Simulation summary

| Formula | Symmetry | Theory | Remark | E_f [eV/atom] |
|---|---|---|---|---|
| Cs3ClBr2 | P-3m1, #164 | HSE06 | - | -2.0 |
| vanadium tungsten germanide (V3WGe8) | Immm, #71 | SOGGA11 | doubtful: it includes the strain energy of another functional's geometry | -0.2 |
| NbSn2Te3SSe2 | Cm, #8 | optB86b-vdW | doubtful: it includes the strain energy of another functional's geometry | -0.4 |
| Hf-Cr-Fe compound Hf2Cr3Fe | R-3m, #166 | r2SCAN | - | 0.1 |